Computed values

4H-tin disulfide in P6_3mc (at a pressure of 6 GPa) was studied in r²SCAN+rVV10, where its V/N equals 20.4 Å³ per atom.

Within PET-OMAD-S+D3(BJ) (machine-learned potential), In4GaN5 in Imm2 is found to have a V/N of 14.3 Å³ per atom.

Within HSE, Pb2Zn3CdO6 in C2 is found to have a V/N of 13.4 Å³ per atom.

La2Rh in R-3m was studied in DFT-LDA (remark: doubtful: it relaxed to a cell whose proportions differ from the given one's by over 8%), where its V/N equals 28.1 Å³ per atom.